compound  symmetry  system  method  result
Bi6WO12  R-3  neutral Bi vacancy  DFT-r2SCAN  total magnetic moment difference (cell with one vacancy minus perfect cell) 1 μ_B
Sn2Cd2As3P  C2  -  DFT-r2SCAN  formation energy -0.19 eV/atom
AlGd3O  Pm-3m  -  DFT-r2SCAN  formation energy -1.43 eV/atom
AuCd3Ag8Ge4Te12Se4  Cm  (110) surface plane  r2SCAN+rVV10  surface energy γ 0.45 J m-2